{"compound": "Na₄W₅S₂₀", "space_group": "P1", "method": "r2SCAN+rVV10", "ΔEf [eV per atom]": -0.72}
{"compound": "CsYTe₂", "space_group": "P6₃/mmc", "method": "r2SCAN+rVV10", "ΔEf [eV per atom]": -1.67}
{"compound": "In₁₉AlSb₄As₁₆", "space_group": "P1", "system": "(001)-oriented surface", "method": "r2SCAN", "γ_surf [J/m^2]": 0.47}
{"compound": "Mg₅W₂N₇", "space_group": "P-1", "system": "NM calculation", "method": "r2SCAN", "volume per atom [Å³/atom]": 10.1}